First-principles data

At the G0W0 from HSE06 with spin-orbit coupling level, ZnInSbTe (R3m, #160) (start: HSE06) shows a margin of the class by G0W0 of 0.19 eV, an inversion energy by G0W0 (negative if inverted) of -0.19 eV and a lasting inversion energy by G0W0 of -0.19 eV.
According to r²SCAN, Y3SiH4(100) surface (P4/mmm, #123) has a work function of 2.13 eV.
According to HSE06, NaCaSb (Pnma, #62) has a computed band gap of 1.78 eV.
At the r²SCAN+U level, MnIr2O5 (Cc, #9) shows a net magnetic moment of 0.41 μB per atom.
At the HSE06 level, CuMn2(PO4)3 (P-1, #2) shows a computed band gap of 2.32 eV.
At the r²SCAN level, Li5(B2H7)2(BH4)3 (P21/c, #14) shows a computed least direct gap of 6.12 eV.
According to r²SCAN, Li3B4O6N (R3) has a shear modulus of 135 GPa and a Young's modulus of 331 GPa.
At the r²SCAN+U+rVV10 level, CuSi2O5 (C2/m) shows a bulk modulus of 31 GPa.
At the r²SCAN level, ordered Rb0.5K1.5NaAlH6 (P4/nmm, #129) shows a net magnetic moment of 0.00 μB per atom.
At the r²SCAN+rVV10 level, LaCu3O2(CO3) (P3m1) shows a volume of 14.9 Å³ per atom.
According to r²SCAN+rVV10, Cd3TeO5 (P21, #4) has a density of 7.31 g/cm³ and a cohesive energy of 3.51 eV/atom.
According to HSE06, K4MnFe3O8 (P-4, #81) has a largest atomic moment of 3.74 μB, a magnetisation of 0.05 T and a lead of parallel spins over the best other order of -227 meV per magnetic atom.
At the GW (G0W0 from r²SCAN) level, CaB2O4 (P21/c, #14) (start: r²SCAN) shows a computed band gap of 9.97 eV.
At the r²SCAN level, Pd2HfO6 (Pnnm) shows a formation energy of -1.51 eV per atom.
According to r²SCAN+U, Mg5MnV2O8 (I212121, #24) has an angle from collinear of the spiral's nearest spins that turn of 75 °.
According to r²SCAN+rVV10, CuSc2O4 (C2/c, #15) has a largest atomic moment of 0.62 μB, a magnetisation of 0.00 T and a lead of parallel spins over the best other order of -5 meV per magnetic atom.
At the r²SCAN+rVV10 level, In2SbTe5 (I4/mmm) shows a volume of 30.6 Å³ per atom.
According to r²SCAN+rVV10, PdSeO3 (P21/m) has a formation energy of -0.70 eV per atom.
At the r²SCAN+rVV10 level, BaAgSb (P-62m) shows a density of 6.79 g/cm³, an energy above competing phases of 144 meV/atom, a cohesive energy of 3.51 eV/atom and a states at Fermi level of 0.01 per eV per atom.
At the r²SCAN+U level, Mg11Mn7Fe2GaRhTiGe7O40 (R3m) shows an energy above competing phases of 28 meV/atom.
At the r²SCAN+rVV10 level, SiTe (Cmc21, #36) shows a volume of 28.7 Å³ per atom.
According to r²SCAN+U+rVV10, FeNbO2F4 (P21/c, #14) has a formation energy of -2.87 eV per atom.
According to r²SCAN, MnNbN (P4/nmm) has a volume of 11.7 Å³ per atom.
According to r²SCAN, FeO3 (Im-3) has a density of 4.39 g/cm³, an energy above competing phases of 486 meV/atom and a cohesive energy of 3.88 eV/atom.
According to r²SCAN+U+rVV10, ε-FeO(OH) has a density of 4.48 g/cm³. Experimentally, FeO(OH) (goethite, Pnma) has a density of 4.37 g/cm³ (from specific gravity).
At the r²SCAN level, Nb2O3(01-12) surface (R-3c, #167) shows a surface energy of 0.93 J/m².
At the r²SCAN+rVV10 level, ordered BiSbTe0.5Se2.5 (P-1, #2) shows a bulk modulus of 24 GPa.
According to r²SCAN, MnCoSi4 (P4/mmm, #123) has a net magnetic moment of 0.00 μB per atom.
At the r²SCAN+rVV10 level, In2SnO2 (I4/mmm, #139) shows a density of 6.36 g/cm³, an energy above competing phases of 59 meV/atom, a cohesive energy of 4.11 eV/atom and a states at Fermi level of 0.11 per eV per atom.
At the r²SCAN+rVV10 level, Sc2Pd5Bi3 (C2/c, #15) shows a volume of 19.6 Å³ per atom.
According to r²SCAN, Na3Os5Pb2 (P2/m, #10) has a formation energy of -0.03 eV per atom.
At the r²SCAN level, Au2Hf2O5 (C2/m) shows a formation energy of -2.47 eV per atom.